formula, case, theory, remark, "core-level Cu 2p3/2 binding energy (from the Fermi level, calibrated to one measured line) [eV]", core-level Cu 2p3/2 binding-energy shift (relative to the substrate's own line) [eV], initial-state part of the Cu 2p3/2 shift (relative to the substrate's own line) [eV], final-state (screening) part of the Cu 2p3/2 shift (relative to the substrate's own line) [eV]
adsorbate-free Cu (111) facet, "surface Cu atom (bonded to 9 Cu, and to Hf of the adsorbate; 0.1 Å below the adsorbate-free surface's top heavy atom; one of 2 alike) beside intact adsorbed Hf(OMe)4, coverage 1.14 per nm²", r²SCAN ΔSCF on r²SCAN+rVV10 geometries, "its lab check passed, but had no case like this", 932.70, -0.11, -0.22, 0.11